DFT results

[r²SCAN] ZrTiCSe (space group P6₃mc): intensity reflection coefficient at 450 nm = 32 %, intensity reflection coefficient at 550 nm = 40 %, intensity reflection coefficient at 633 nm = 45 %, intensity reflection coefficient at 650 nm = 47 %
[r²SCAN] Sc₂ZrN (space group Immm): intensity reflection coefficient at 450 nm = 45 %, intensity reflection coefficient at 550 nm = 50 %, intensity reflection coefficient at 633 nm = 50 %, intensity reflection coefficient at 650 nm = 50 %
[r²SCAN] CaMg₄Si₃ (space group P4/mmm): intensity reflection coefficient at 450 nm = 53 %, intensity reflection coefficient at 550 nm = 50 %, intensity reflection coefficient at 633 nm = 47 %, intensity reflection coefficient at 650 nm = 46 %
[r²SCAN] BaNi₅Sb₂ (space group Immm): intensity reflection coefficient at 450 nm = 42 %, intensity reflection coefficient at 550 nm = 47 %, intensity reflection coefficient at 633 nm = 56 %, intensity reflection coefficient at 650 nm = 57 %
[r²SCAN] Ti₄Ni₂C (space group Fd-3m): intensity reflection coefficient at 450 nm = 59 %, intensity reflection coefficient at 550 nm = 49 %, intensity reflection coefficient at 633 nm = 44 %, intensity reflection coefficient at 650 nm = 44 %
[r²SCAN] Sc5Pd2As (space group I4/mcm): intensity reflection coefficient at 450 nm = 36 %, intensity reflection coefficient at 550 nm = 42 %, intensity reflection coefficient at 633 nm = 53 %, intensity reflection coefficient at 650 nm = 55 %
[r²SCAN] PdPtBi₂ (space group P-3m1): intensity reflection coefficient at 450 nm = 59 %, intensity reflection coefficient at 550 nm = 67 %, intensity reflection coefficient at 633 nm = 71 %, intensity reflection coefficient at 650 nm = 72 %
[r²SCAN] Sc₃RuIn₃Sn₂ (space group P-62m): intensity reflection coefficient at 450 nm = 55 %, intensity reflection coefficient at 550 nm = 52 %, intensity reflection coefficient at 633 nm = 46 %, intensity reflection coefficient at 650 nm = 45 %